DFT results

Task: estimate the transition-state theory on optB88-vdW//r2SCAN+rVV10 result for the reaction [C6H14Si]H* + RuO4 → [C6H14Si]ORuO2(OH)* at a full inhibitor layer of butyl(dimethylamino)dimethylsilane (bound by SiMe2(nBu)(NMe2) + H* → SiC6H15* + C2H7N; 2.1 per nm²) on amorphous SiO2 with 4.1×10¹⁴ OH/cm² (1.45 nm² cell, gas at 10 Pa) (remark: not checked against measurements; one patch of a glass that a learned potential made; the product can fall back, so it assumes a further step that takes 1 s; the slab has a lower form; with estimated vibrations).
Answer: log10 of the net rate per site in s⁻¹, ignoring competing reactions (150 °C) -3.1, log10 of the net rate per site in s⁻¹, ignoring competing reactions (250 °C) -3.1 and log10 of the net rate per site in s⁻¹, ignoring competing reactions (350 °C) -4.5

Task: estimate the transition-state theory on optB88-vdW//r2SCAN+rVV10 result for the reaction Ru(EtCp)2 → Ru(EtCp)* + EtCp* (Ru(EtCp)2 = bis(ethylcyclopentadienyl)ruthenium) at a full inhibitor layer of butylphosphonic acid (bound by BuPO3H2 → PC4H10O3* + ½ H2; 5.4 per nm²), less one molecule per cell, on clean (111) facet of Cu (1.48 nm² cell, gas at 10 Pa) (remark: not checked against measurements; a surface atom is drawn up, over an unknown barrier; from a constrained structure, not a true saddle; the final products' energy is unknown; the inhibitors move aside, over an unknown barrier; the reference layer relaxed to a lower form; with estimated vibrations).
Answer: log10 of the net rate per site in s⁻¹, ignoring competing reactions (150 °C) -34.0, log10 of the net rate per site in s⁻¹, ignoring competing reactions (250 °C) -27.6 and log10 of the net rate per site in s⁻¹, ignoring competing reactions (350 °C) -23.2

Task: estimate the transition-state theory on ωB97M-V//r2SCAN+rVV10 result for the reaction [CHO2]* + Mo(CO)6 → [CHO2]Mo(CO)5* + CO at a full inhibitor layer of HCOOH (bound by HCOOH + OH* → CHO2* + H2O; 4.5 per nm²) on amorphous Al2O3 with 7.2×10¹⁴ OH/cm² (1.11 nm² cell, gas at 10 Pa) (remark: not checked against measurements; one patch of a glass that a learned potential made; the slab has a lower form; with estimated vibrations).
Answer: log10 of the net rate per site in s⁻¹, ignoring competing reactions (150 °C) -9.2, log10 of the net rate per site in s⁻¹, ignoring competing reactions (250 °C) -7.4 and log10 of the net rate per site in s⁻¹, ignoring competing reactions (350 °C) -6.2

Task: estimate the transition-state theory on optB88-vdW//r2SCAN+rVV10 result for the reaction Ru(dmbd)(CO)3 → RuC9H10O3(NH2)* (in which the surface's Si-N bond parts, with what it took from the surface in brackets; Ru(dmbd)(CO)3 = tricarbonyl(2,3-dimethylbutadiene)ruthenium) at a full inhibitor layer of acetic acid (bound by AcOH + NH2* → C2H3O2* + NH3; 4.3 per nm²), less one molecule per cell, on amorphous Si3N4 with surface densities of 4.3 NH2 and 4.3 NH per nm² (1.16 nm² cell, gas at 10 Pa) (remark: not checked against measurements; an unconfirmed saddle; its edge-sharing tetrahedra may be unusually reactive; one patch of a glass that a learned potential made; the slab has a lower form; with estimated vibrations).
Answer: log10 of the net rate per site in s⁻¹, ignoring competing reactions (150 °C) -13.4, log10 of the net rate per site in s⁻¹, ignoring competing reactions (250 °C) -11.5 and log10 of the net rate per site in s⁻¹, ignoring competing reactions (350 °C) -10.9

Task: estimate the transition-state theory on r2SCAN+rVV10 result for the reaction O-[C3H9Si]* + Ru(EtCp)2 → O-Ru(EtCp)* + [C3H9Si]EtCp (Ru(EtCp)2 = bis(ethylcyclopentadienyl)ruthenium) at a full inhibitor layer of (dimethylamino)trimethylsilane (bound by SiMe3(NMe2) + H* → SiC3H9* + C2H7N; 2.5 per nm²), less one molecule per cell, on amorphous HfO2 with 6.7×10¹⁴ OH/cm² (1.19 nm² cell, gas at 10 Pa) (remark: not checked against measurements; a higher saddle may lie on the way; an unconfirmed saddle; one patch of a glass that a learned potential made; with estimated vibrations).
Answer: log10 of the net rate per site in s⁻¹, ignoring competing reactions (150 °C) -42.8, log10 of the net rate per site in s⁻¹, ignoring competing reactions (250 °C) -35.0 and log10 of the net rate per site in s⁻¹, ignoring competing reactions (350 °C) -29.6

Q: What does transition-state theory on optB88-vdW//r2SCAN+rVV10 give for the reaction [C4H9S]* + Hf(OiPr)4 → OiPr* + [C4H9S]Hf(OiPr)3 (Hf(OiPr)4 = tetraisopropoxohafnium) at a full inhibitor layer of butanethiol (bound by BuSH → C4H9S* + ½ H2; 5.7 per nm²) on clean (0001) facet of Ru (1.57 nm² cell, gas at 10 Pa) (remark: not checked against measurements; a structure isn't fully relaxed; a surface atom is drawn up, over an unknown barrier; an inhibitor lifts off the surface, over an unknown barrier; from a constrained structure, not a true saddle; the final products' energy is unknown; with estimated vibrations)?
A: The log10 of the net rate per site in s⁻¹, ignoring competing reactions (150 °C) is -69.7, the log10 of the net rate per site in s⁻¹, ignoring competing reactions (250 °C) is -57.3 and the log10 of the net rate per site in s⁻¹, ignoring competing reactions (350 °C) is -48.8.

Task: estimate the transition-state theory on optB88-vdW//r2SCAN+rVV10 result for the reaction Mo(CO)6 → Mo(CO)6* (between the inhibitors) at a full inhibitor layer of (dimethylamino)trimethylsilane (bound by SiMe3(NMe2) → SiC5H14N* + ½ H2; 2.0 per nm²) on bare W(110) (1.48 nm² cell, gas at 10 Pa) (remark: not checked against measurements; from a constrained structure, not a true saddle; the inhibitors move aside, over an unknown barrier; the top may be a constrained point on the way into the layer; with estimated vibrations).
Answer: log10 of the net rate per site in s⁻¹, ignoring competing reactions (150 °C) 2.0, log10 of the net rate per site in s⁻¹, ignoring competing reactions (250 °C) 1.2 and log10 of the net rate per site in s⁻¹, ignoring competing reactions (350 °C) 0.7

Task: estimate the transition-state theory on rev-vdW-DF2//r2SCAN+rVV10 result for the reaction [C4H9O3P]H* + Ru(EtCp)(dmpd) → [C4H9O3P]Ru(EtCp)* + Hdmpd (Ru(EtCp)(dmpd) = (2,4-dimethylpentadienyl)(ethylcyclopentadienyl)ruthenium) at a full inhibitor layer of butylphosphonic acid (bound by BuPO3H2 → PC4H10O3* + ½ H2; 5.6 per nm²), less one molecule per cell, on TiN (100), bare (1.78 nm² cell, gas at 10 Pa) (remark: not checked against measurements; from a constrained structure, not a true saddle; the final products' energy is unknown; with estimated vibrations).
Answer: log10 of the net rate per site in s⁻¹, ignoring competing reactions (150 °C) -49.3, log10 of the net rate per site in s⁻¹, ignoring competing reactions (250 °C) -40.2 and log10 of the net rate per site in s⁻¹, ignoring competing reactions (350 °C) -33.9

Task: estimate the transition-state theory on r2SCAN+rVV10 result for the reaction butanal → butanal* (bound by its C and its O) on native copper oxide modeled as Cu2O(100) with 5.6 bridging OH nm⁻² (1.43 nm² cell, gas at 10 Pa) (remark: this method missed its lab check on sticking probabilities; the product can fall back, so it assumes a further step that takes 1 s).
Answer: log10 of the net rate per site in s⁻¹, ignoring competing reactions (150 °C) -4.5, log10 of the net rate per site in s⁻¹, ignoring competing reactions (250 °C) -6.4, log10 of the net rate per site in s⁻¹, ignoring competing reactions (350 °C) -7.7 and log10 of the net rate per site in s⁻¹, ignoring competing reactions (450 °C) -8.6

Q: What does transition-state theory on optB88-vdW//r2SCAN+rVV10 give for the reaction Mo(NMe2)4 → C8H23MoN4* + H* (by C-H scission; Mo(NMe2)4 = tetrakis(dimethylamido)molybdenum) at a full inhibitor layer of butanethiol (bound by BuSH → C4H9S* + ½ H2; 5.9 per nm²), less one molecule per cell, on clean (110) facet of Mo (1.54 nm² cell, gas at 10 Pa) (remark: not checked against measurements; a higher saddle may lie on the way; a product has no bond to the surface, and might desorb; an unconfirmed saddle; its electronic state is in doubt; with estimated vibrations)?
A: The log10 of the net rate per site in s⁻¹, ignoring competing reactions (150 °C) is -38.1, the log10 of the net rate per site in s⁻¹, ignoring competing reactions (250 °C) is -31.9 and the log10 of the net rate per site in s⁻¹, ignoring competing reactions (350 °C) is -27.6.

Task: estimate the transition-state theory on rev-vdW-DF2//r2SCAN+rVV10 result for the reaction Cl* + GeH4 → H* + GeH3Cl on 2×1-reconstructed Si(100) with both atoms of each dimer terminated by one Cl apiece (1.18 nm² cell, gas at 10 Pa) (remark: this method missed its lab check on sticking probabilities).
Answer: log10 of the net rate per site in s⁻¹, ignoring competing reactions (150 °C) -15.5, log10 of the net rate per site in s⁻¹, ignoring competing reactions (250 °C) -12.2, log10 of the net rate per site in s⁻¹, ignoring competing reactions (350 °C) -9.9 and log10 of the net rate per site in s⁻¹, ignoring competing reactions (450 °C) -8.3